DFT results

Q: What does DFT-PBEsol give for a neutral In self-interstitial in In3Al2NP4 (Cm, No. 8) (30-atom host supercell) (remark: doubtful: the moment doesn't fit the electron count, so bands are partly filled on this k-mesh)?
A: The cell spin magnetic moment is 0.556 μB and the largest atomic spin magnetic moment is 0.031 μB.

Q: What does r2SCAN+rVV10 give for a neutral Na vacancy (site 1 of 5) in Na4NiTeO6 (P-1, No. 2) (48-atom host supercell)?
A: The cell spin magnetic moment is 7 μB and the largest atomic spin magnetic moment is 1.660 μB.

Task: estimate the vdW-DF-cx result for Zn substituting for Bi in SrBi2O6 (P-31m) (1 in 6).
Answer: cell spin magnetic moment 3 μB and largest atomic spin magnetic moment 0.403 μB

Task: estimate the DFT-r2SCAN result for a neutral H interstitial in Na2TlBiI6 (R3, No. 146) (30-atom host supercell).
Answer: cell spin magnetic moment 1 μB and largest atomic spin magnetic moment 0.441 μB

Q: What does DFT-r2SCAN give for an Au-for-Si substitution in α-cristobalite silica (P41212, No. 92) (12.5% Au doping)?
A: The cell spin magnetic moment is 1 μB and the largest atomic spin magnetic moment is 0.251 μB.

Q: What does DFT-PBEsol give for a Re-for-Mg substitution (4-fold site) in Mg3BN3 (magnesium boron nitride) (P4/mmm, No. 123) (site fraction 1/24) (remark: doubtful: the moment doesn't fit the electron count, so bands are partly filled on this k-mesh)?
A: The cell spin magnetic moment is 1.325 μB and the largest atomic spin magnetic moment is 0.608 μB.

Task: estimate the DFT-r2SCAN result for a Lu-for-Sn substitution in columbite-type tin dioxide (25% Lu doping).
Answer: cell spin magnetic moment 1 μB and largest atomic spin magnetic moment 0.248 μB

Task: estimate the r2SCAN+rVV10 result for a Cd-for-In substitution (site 1 of 2) in CsLaIn2I6 (R3, No. 146) (25% Cd doping).
Answer: cell spin magnetic moment 1 μB and largest atomic spin magnetic moment 0.309 μB

Task: estimate the PBEsol+SOC result for a Pd-for-Al substitution in 2H delafossite cuprous aluminate (site fraction 1/8) (remark: doubtful: the moment doesn't fit the electron count, so bands are partly filled on this k-mesh).
Answer: cell spin magnetic moment 0.626 μB, largest atomic spin magnetic moment 0.338 μB and largest absolute orbital contribution to an atom's magnetic moment 0.036 μB

Task: estimate the DFT-PBEsol result for a neutral Cu interstitial in Fr2AgF6 (Fm-3m, No. 225) (36-atom host supercell) (remark: doubtful: the cells may be in different spin or electronic states, so their differences needn't come from the stated change).
Answer: cell spin magnetic moment 3 μB

Q: What does optB88-vdW give for a Pt-for-Te substitution in β-tellurium trioxide (site fraction 1/8)?
A: The cell spin magnetic moment is 1.911 μB and the largest atomic spin magnetic moment is 0.511 μB.

Task: estimate the LAK result for a Ge-for-Al substitution in SrBi2Al2O7 (R32, No. 155) (site fraction 1/8) (remark: doubtful: the moment doesn't fit the electron count, so bands are partly filled on this k-mesh).
Answer: cell spin magnetic moment 0.501 μB and largest atomic spin magnetic moment 0.045 μB

Task: estimate the MS0 result for a Ge-for-P substitution in NaScP2S6 (Fdd2, No. 43) (12.5% Ge doping).
Answer: cell spin magnetic moment 1 μB and largest atomic spin magnetic moment 0.099 μB

Task: estimate the DFT-r2SCAN result for a Pb-for-Tl substitution in Na2AgTlCl6 (R3, No. 146) (site fraction 1/4) (remark: doubtful: the moment doesn't fit the electron count, so bands are partly filled on this k-mesh).
Answer: cell spin magnetic moment 0.750 μB and largest atomic spin magnetic moment 0.078 μB

Q: What does DFT-r2SCAN give for a Tc-for-Mn substitution in a sheet of Mn2CoO6 (site fraction 1/8) (remark: doubtful)?
A: The cell spin magnetic moment is 22 μB and the largest atomic spin magnetic moment is 2.696 μB.

Q: What does DFT-HSE06 give for Te substituting for As in K4Na2AsBi (P-6m2) (1 in 4)?
A: The cell spin magnetic moment is 1 μB and the largest atomic spin magnetic moment is 0.009 μB.

Q: What does PBEsol+U give for Cd substituting for Li in LiMnO2 (Fddd) (1 in 8)?
A: The cell spin magnetic moment is 1 μB and the largest atomic spin magnetic moment is 4.571 μB.

Task: estimate the DFT-r2SCAN result for a Ni-for-Co substitution in CoAsO4 (Pnc2, No. 30) (site fraction 1/4).
Answer: cell spin magnetic moment 1 μB and largest atomic spin magnetic moment 1.088 μB

Task: estimate the r2SCAN+rVV10 result for an Ag-for-Si substitution in epsilon-cobalt monosilicide (6.25% Ag doping) (remark: doubtful: the moment doesn't fit the electron count, so bands are partly filled on this k-mesh).
Answer: cell spin magnetic moment 4.552 μB and largest atomic spin magnetic moment 0.601 μB

Task: estimate the r2SCAN+rVV10 result for neutral Re on the Se site in ordered ReSe0.5Te1.5 (P-1, No. 2) (36-atom host supercell).
Answer: cell spin magnetic moment 3 μB and largest atomic spin magnetic moment 2.201 μB

Q: What does DFT-PBEsol give for a neutral S-on-Pb antisite (next to 6 Se) in Pb6SSe4Te (P1) (36-atom cell) (remark: doubtful: it relaxed to a cell whose proportions differ from the given one's by over 8%)?
A: The cell spin magnetic moment is 0.667 μB and the largest atomic spin magnetic moment is 0.193 μB.

Task: estimate the HLE16 result for a neutral K interstitial in KMnSbCl6 (P312) (27-atom cell).
Answer: cell spin magnetic moment 14 μB and largest atomic spin magnetic moment 4.649 μB

Q: What does DFT-r2SCAN give for Sc substituting for Pt in L12 FePt3 (Pm-3m) (1 in 24) (remark: not the ground state; doubtful)?
A: The cell spin magnetic moment is 36.68 μB.

Q: What does DFT-PBEsol give for a neutral O vacancy (site 3 of 4) in ScAgV2O7 (C2) (33-atom cell)?
A: The cell spin magnetic moment is 2 μB and the largest atomic spin magnetic moment is 0.584 μB.

Task: estimate the DFT-PBEsol result for a Ru-for-Al substitution in gahnite (zinc aluminate) (site fraction 1/8).
Answer: cell spin magnetic moment 1 μB and largest atomic spin magnetic moment 0.677 μB

Task: estimate the r2SCAN+rVV10 result for Co substituting for Ag in chalcopyrite AgGaSe2 (I-42d) (1 in 8).
Answer: cell spin magnetic moment 2.074 μB and largest atomic spin magnetic moment 1.997 μB

Q: What does DFT-r2SCAN give for a Mn-for-Zr substitution (next to 4 Hf and 8 Zr) in MgHfZr6 (P4/mmm, No. 123) (site fraction 1/24) (remark: doubtful)?
A: The cell spin magnetic moment is 3.78 μB.

Task: estimate the DFT (LDA) result for Sr substituting for U in UWB4 (Cmmm) (1 in 4) (remark: doubtful).
Answer: cell spin magnetic moment 1.508 μB

Q: What does WC give for a neutral Cs vacancy (8-fold site) in Cs4SrSn3Se9 (R3) (34-atom cell)?
A: The cell spin magnetic moment is 0.998 μB and the largest atomic spin magnetic moment is 0.209 μB.

Q: What does EV93 give for a neutral Si vacancy in ZrTi2SiO8 (Cmmm, No. 65) (48-atom host supercell)?
A: The cell spin magnetic moment is 0.013 μB and the largest atomic spin magnetic moment is 0.002 μB.

Q: What does PBEsol+D3(BJ) give for a neutral In vacancy in InAlAsSb (Pmn21, No. 31) (32-atom host supercell) (remark: doubtful)?
A: The cell spin magnetic moment is 0.164 μB and the largest atomic spin magnetic moment is 0.049 μB.

Task: estimate the DFT-r2SCAN result for a neutral In vacancy (site 6 of 6) in ordered In0.75Al0.25N (Pm, No. 6) (32-atom host supercell).
Answer: cell spin magnetic moment 3 μB and largest atomic spin magnetic moment 0.710 μB